DFT results

According to DFT-r2SCAN, Zn replacing Co in Fe₂CoPd₉ (No. 123) (1 in every 4 substituted) has a change in cell volume per atom of 0.043 %.
According to DFT-r2SCAN, the (112̄0) face of AgInSe₂ (No. 160) (d_slab = 8.6 Å) has a surface energy per unit area of 0.2 J/m2.
At the HSEsol level, the (110) face of Fe₄Rh₅Zn (No. 123) (d_slab = 8.4 Å) shows a WF of 4.7 eV.
At the vdW-DF level, elpasolite Rb₂NaNiF₆ shows a density of electronic states g(E) within roughly 0.4 eV on either side of the Fermi level of 0.282 states/eV per atom, a spin polarization near the Fermi level of 91.82 % and a max. atomic spin moment ms of 0.817 μ_B.